- atomic N adsorbed on AlN(0001) where three quarters of the top Al atoms bear NH₂ and one quarter bear NH₃, coverage 1.00 per nm², reacted: N2H2 (with NH2 from the surface, on Al): rev-vdW-DF2//r2SCAN+rVV10 (remark: not checked against measurements; the slab has an unscreened polarization field; other products may be lower) reactive chemisorption energy, gas-phase reference (negative = exothermic) -2.78 eV
- EtSH adsorbed on hydroxylated bixbyite In2O3(111), with 3.4 bridging OH per nm², coverage 0.56 per nm², reacted: split into C2H5S (on In) and H (on O), 1 S-H bond opened: ωB97M-V//r2SCAN+rVV10 (remark: not checked against measurements; other products may be lower) reactive chemisorption energy, gas-phase reference (negative = exothermic) -1.45 eV
- GaMe3 adsorbed on Si(100)-(2×1), with one Cl on each dimer atom, coverage 0.85 per nm², reacted: split into GaC2H6Cl (with Cl from the surface, unbound) and CH3 (on Si), 1 Ga-C bond opened: r2SCAN+rVV10 (remark: not checked against measurements; other products may be lower) reactive chemisorption energy, gas-phase reference (negative = exothermic) -1.19 eV
- SiCl4 adsorbed on Mo(110), with half a layer of O in threefold hollows (2×1), coverage 0.89 per nm², reacted: split into SiCl3 (on O) and Cl (on Mo), 1 Si-Cl bond opened: rev-vdW-DF2 (remark: not checked against measurements; other products may be lower) reactive chemisorption energy, gas-phase reference (negative = exothermic) -1.75 eV
- HBr adsorbed on bare Ti(0001), coverage 0.84 per nm², reacted: split into Br (on Ti) and H (on Ti), 1 Br-H bond opened: RPBE (remark: the same calculation in r2SCAN+rVV10 missed its lab check; the slab's magnetism is unchecked; other products may be lower) reactive chemisorption energy, gas-phase reference (negative = exothermic) -3.45 eV
- HF on bare beta-Si₃N₄(0001), coverage 0.67 per nm², reacted: split into F (on Si) and H (on N), 1 F-H bond opened: r2SCAN+rVV10 (remark: not checked against measurements; the surface is metastable, as it has a lower form) reactive chemisorption energy, gas-phase reference (negative = exothermic) -4.25 eV
- Hf(OtBu)4 adsorbed on hydroxylated anatase TiO2(001), with 4.7 terminal OH per nm², coverage 0.39 per nm², reacted: HfC16H37O4 (with H from the surface, on O): rev-vdW-DF2//r2SCAN+rVV10 (remark: not checked against measurements; the real surface's reconstruction is left out; other products may be lower) reactive chemisorption energy, gas-phase reference (negative = exothermic) -1.37 eV
- acetic acid adsorbed on bare hexagonal La2O3(0001), coverage 0.83 per nm², reacted: split into C2H3O2 (on La) and H (on O), 1 O-H bond opened: rev-vdW-DF2//r2SCAN+rVV10 (remark: other products may be lower) reactive chemisorption energy, gas-phase reference (negative = exothermic) -1.63 eV
- atomic O on H/Ge(111) with a single H bonded to each top Ge atom, coverage 0.80 per nm², reacted: OH (with H from the surface, on Ge): ωB97M-V//r2SCAN+rVV10 (remark: not checked against measurements; other products may be lower) reactive chemisorption energy, gas-phase reference (negative = exothermic) -5.29 eV
- AlHMe2 adsorbed on bare NiSi(010), in the setting Pnma, whose b is the shortest axis, coverage 0.89 per nm², reacted: split into AlCH4 (on Ni and Si) and CH3 (on Si), 1 Al-C bond opened: rev-vdW-DF2 (remark: not checked against measurements; the thin slab distorts; counts from the monomer, though the vapour can be largely dimers; the surface is metastable, as it has a lower form; other products may be lower) reactive chemisorption energy, gas-phase reference (negative = exothermic) -2.80 eV
- HCl(ads) on clean Ta(110), coverage 0.81 per nm², reacted: split into Cl (on Ta) and H (on Ta), 1 Cl-H bond opened: vdW-DF2 (remark: the same calculation in r2SCAN+rVV10 missed its lab check; other products may be lower) reactive chemisorption energy, gas-phase reference (negative = exothermic) -3.08 eV
- CF₂(ads) on clean W(110), coverage 0.88 per nm², reacted: split into CF (on W) and F (on W), 1 C-F bond opened: rev-vdW-DF2 (remark: the same calculation in r2SCAN+rVV10 missed its lab check; other products may be lower) reactive chemisorption energy, gas-phase reference (negative = exothermic) -4.91 eV